First-principles data

[transition-state theory on rev-vdW-DF2//r2SCAN+rVV10] methyl-terminated amorphous SiO2 with residual OH (2.8 Si-CH3 and 1.4 OH per nm²), a model of SiOCH, FC6H4NH2 adsorbed, slab cell with a surface area of 1.45 nm² (remark: not checked against measurements; one patch of a glass that a learned potential made; the slab may have a lower form): Arrhenius parameter E_a of molecular desorption at 250 °C = 0.80 eV, log10(k_des/s⁻¹) for molecular desorption at 150 °C = 8.2, log10(k_des/s⁻¹) for molecular desorption at 250 °C = 10.0, log10(k_des/s⁻¹) for molecular desorption at 350 °C = 11.3, log10(k_des/s⁻¹) for molecular desorption at 450 °C = 12.1
[transition-state theory on rev-vdW-DF2//r2SCAN+rVV10] a-Si3N4 with 4.3 NH2/nm² and 4.3 NH/nm², (1-ethyl-1,4-cyclohexadiene)(ethylbenzene)ruthenium adsorbed, slab cell with a surface area of 1.16 nm² (remark: not checked against measurements; crowded by its periodic images; one patch of a glass that a learned potential made; the slab has a lower form): Arrhenius parameter E_a of molecular desorption at 250 °C = 0.77 eV, log10(k_des/s⁻¹) for molecular desorption at 150 °C = 8.9, log10(k_des/s⁻¹) for molecular desorption at 250 °C = 10.7, log10(k_des/s⁻¹) for molecular desorption at 350 °C = 11.9, log10(k_des/s⁻¹) for molecular desorption at 450 °C = 12.7